{"formula": "In4Hg2P5Se", "sg": "Cm, no. 8", "xc": "r²SCAN+rVV10", "bulk modulus B [GPa]": 64}